Q: What does r2SCAN+rVV10 give for initially bare Si(111), with adatoms and rest atoms (2×2), after adsorbing 3.9 H per nm² (1.53 nm² cell) (remark: from a provisional projection)?
A: The mean ICOHP per H–Si bond, added H with 1 Si neighbours is -6.01 eV and the average H–Si ICOBI of added H atoms coordinated to 1 Si is 0.91.

Task: estimate the r2SCAN+rVV10 result for Si0.5Ge0.5(100)-2×1 with one H per dimer atom, post-adsorption of 3.3 HCl/nm² (in-plane supercell area: 1.23 nm2) (remark: a rebuilt layer, which a real surface needn't reach; from a provisional projection; one random arrangement of the alloy).
Answer: mean ICOHP per H–Si bond, added H with 1 Si neighbours -6.09 eV and average H–Si ICOBI of added H atoms coordinated to 1 Si 0.93